Computed values

Calculations on GdZrN₂ [R3̄m] with r2SCAN meta-GGA yield a shear modulus of 148 GPa and a tensile modulus of 359 GPa.

Calculations on Gd₂Al [Pnma] with r2SCAN meta-GGA yield a largest site-resolved magnetic moment of 7.47 μ_B, a magnetisation μ0M of 2.19 T, a magnitude of the spin polarization at the Fermi level of 32 % and an energy advantage of parallel spin alignment over the best alternative arrangement of 12 meV per magnetic atom.

With r2SCAN+U, we obtain for Mg6NiO8 [Fm-3m] a crystal density of 3.82 g/cm³.

Calculations on Rb₂CuMnCl₆ [C2] with r2SCAN+U+rVV10 yield a net magnetic moment μ of 0.00 μ_B/atom.